Computed values

r2SCAN meta-GGA gives an In atom (bonded to 5 O; 3.46 Å from the defect) at an O vacancy holding one H (charge -1; as H on metal; the missing O was bonded to 1 In, 1 Ga and 1 Zn; nearest metals In at 1.6 Å, Ga at 1.7 Å, Zn at 2.5 Å, Zn at 2.7 Å and Ga at 3.7 Å) in amorphous form of InGaZnO₄ (remark: such values missed their lab check, which had only other elements; a learned potential made the glass; metals trap two of the electrons, and in HSE06 such forms are almost never as stable as charge +1) a QCC C_Q for In-115 of 194 MHz and an electric field gradient asymmetry parameter of 0.62.

LAK on r2SCAN geometries gives an In atom (bonded to 5 O at 2.13 to 2.31 Å) in amorphous In-Ga-Zn oxide (In:Ga:Zn = 2:1:1) (defect-free, quenched sample 5) (remark: such values missed their lab check, which had only other elements; a learned potential made the glass) a QCC C_Q for In-115 of 98 MHz.